Calculated properties

Task: estimate the r2SCAN+rVV10 result for the etch step (*Ge)(*Si)(*SiF)SiF + F2(g) → (*Ge)(*Si)SiF2 + *SiF2 (F2 breaking the Si-Si dimer bond; Ge in place of one of the site's Si neighbours) on Si(100)-(2×1), with one F on each dimer atom (1.18 nm² cell).
Answer: length of the new Si-F bond in the product (shorter of two) 1.58 Å and length of the new Si-F bond in the product (longer of two) 1.58 Å